Calculated properties

According to LC-ωPBE-D3(BJ)/SMD//B3LYP-D4, hydrolytic scission by liquid water of the silicon–oxygen bond in Si(OH)3-OPO(OH)2 (a cluster representing phosphorus-doped silica glass) (3 further explicit waters, in pure water, associative path) (remark: this method missed its lab check; in ωB97M-V/SMD it lies below a neighboring minimum, so is no barrier from that side) has a ΔG_TS1 relative to the sum of the isolated reactants (Si–O bond making, T = 25 °C) of 14.0 kJ/mol.
According to RPBE on rescaled r2SCAN geometries, a free-standing 0.65 nm thick (100) film of TiSi (space group Pnma) (8 atomic layers, both faces Ti-terminated and cut 0.86 Å above the next Si layer, 300 K, current along [001]) (remark: not checked against measurements; very sensitive to the Fermi level) has a G_ball/W of 0.682 G₀/nm, a Sharvin conductance per unit area of 0.0804 ×10¹⁵ S/m², a bulk-normalized ballistic conductance per area of 0.342 and a conductivity ratio σ/σ_bulk assuming equal, constant relaxation times of 0.149.
At the DFT (r2SCAN) level, W at the coincidence interface of Ru(0001) with N-terminated TiN(111) (most stable site, one solute atom per 1.01 nm², matched at 16:13 surface cells, rotated by 13.9°, TiN strained by 0.3% and 0.3%) (remark: an idealized interface, with no sites tried inside the TiN) shows a minimum W-N distance from the solute of 2.18 Å, a minimum W-Ru distance from the solute of 2.67 Å, a minimum W-Ti distance from the solute of 2.72 Å, a W solute charge from Bader analysis of 1.38 e, a Hirshfeld-partitioned magnetic moment of solute W of 0.00 μB and a W solute Voronoi volume of 12.0 Å3.
According to r2SCAN-D4/SMD//B3LYP-D4, the aqueous cleavage of the Si-O bond of Si(OH)3-OH by HF (1 further explicit water, etchant at 1 mol/L, associative path) (remark: this method missed its lab check) has a Gibbs free energy barrier at 25 °C (largest rise from the reactants or any preceding minimum) of 70.6 kJ/mol and a decadic logarithm of the Eyring–Polanyi rate per bond in s⁻¹ at 25 °C with etchant at 1 mol dm⁻³ of 0.4.
According to r2SCAN with a full core hole, an O atom (neighbours Ga at 1.85 Å (which has 4 O), Ga at 1.87 Å (5 O), Ga at 1.90 Å (5 O)) in amorphous Ga2O3 (defect-free, quenched sample 4, 1 eV broadening, energy scale calibrated to ZnO's measured peak) (remark: such values missed their lab check; a learned potential made the glass) has an onset energy of the oxygen K-edge NEXAFS spectrum at the 0.25 Mb level of 532.89 eV, an E_centroid (O K-edge XAS, 528–548 eV) of 539.37 eV, an E_peak (O K-edge XAS, peak 1 of 2) of 534.4 eV and an energy of the 2nd of 2 maxima in the oxygen K-edge X-ray absorption spectrum of 539.0 eV.
At the DFT (LDA) level, Hf-doped rocksalt Al0.75Sc0.25N with Hf on 18.8% of cation sites and charge-compensating cation vacancies on 6.25% (stress-free, one quasi-random Al24Sc12Hf9N48 cell) (remark: not checked against measurements) shows an a of 4.253 Å.
According to transition-state theory on HSE06-D3(BJ)//r2SCAN+rVV10, methoxo(methyl)bis(methylcyclopentadienyl)hafnium adsorbed on a full inhibitor layer of trimethoxy(propyl)silane (bound by Si(nPr)(OMe)3 + H* → SiC5H13O2* + CH4O; 2.5 per nm²), less one molecule per cell, on a-HfO2 with an OH site density of 6.7 sites/nm² (1.19 nm² cell, gas at 10 Pa) (remark: not checked against measurements; one patch of a glass that a learned potential made; with estimated vibrations) has a log10(equilibrium coverage) of the molecularly adsorbed species at 250 °C, as a fraction of sites and with reactions neglected of -4.1.
At the LAK on r2SCAN geometries level, an O atom (bonded to 1 Ga and 3 Zn; 2.60 Å from the defect) at an O vacancy (charge +2; the missing O was bonded to 1 Ga and 3 Zn; nearest metals Ga at 2.1 Å, Zn at 2.2 Å, Zn at 2.4 Å, Zn at 3.1 Å and Zn at 3.1 Å) in amorphous gallium-zinc oxide (1:2 Ga:Zn) (remark: such values missed their lab check; a learned potential made the glass) shows a C_Q(¹⁷O) of -2.98 MHz.